Simulation summary

## Pr2SiO4CN2 (space group P-1, triclinic), substitutional Ca on the Pr site (Ca_Pr)
r2SCAN results
total Huang-Rhys (HR) factor of the defect centre: 14.9
room-temperature spectral width of the acceptor emission: 0.55 eV

## M-TaSmO4, substitutional Ca on the Sm site (Ca_Sm)
r2SCAN results
total Huang-Rhys (HR) factor of the defect centre: 24.4
room-temperature spectral width of the acceptor emission: 0.69 eV

## PdCsBr3 (space group P2_1/c, monoclinic), substitutional Se on the Br site (Se_Br)
r2SCAN+rVV10 results
total Huang-Rhys (HR) factor of the defect centre: 24.8

## hexagonal InGaO3 (space group P63/mmc), N on O's site
r2SCAN results
total Huang-Rhys (HR) factor of the defect centre: 19.6
room-temperature spectral width of the acceptor emission: 0.62 eV

## Na2ZrI6 (space group R-3), Te on I's site
r2SCAN+rVV10 results
total Huang-Rhys (HR) factor of the defect centre: 40.6
RT luminescence bandwidth: 0.45 eV

## ordered Sr2NI0.5Cl0.5 (space group R-3m, rhombohedral), substitutional C on the N site (C_N)
the study of a defect (r2SCAN+rVV10, along one configuration coordinate) results
total Huang-Rhys (HR) factor of the defect centre: 19.8